First-principles data

Crystal  Space group  Functional  Formation energy [eV per atom]
AuGaSSe  P6̄m2  PBE+D3(BJ)  -0.10